Computed values

Li$_2$MnGeO$_4$ in Pmn2$_1$ was studied in r2SCAN+U, where its net magnetic moment per magnetic atom with unconstrained spin directions equals 0.00 μB. iron monoxide (FeO) in C2/c was studied in r2SCAN+U, where its net magnetic moment per magnetic atom with unconstrained spin directions equals 0.00 μB. manganese metagermanate perovskite was studied in DFT-r2SCAN, where its net magnetic moment per magnetic atom with unconstrained spin directions equals 0.00 μB.